DFT results

V3O4 (space group I41md, No. 109); a study of an altermagnet's splitting in HSE06 (with r2SCAN+U's k-mesh correction); HSE06-calculated average altermagnetic (AM) splitting of opposite-spin bands 0.083 eV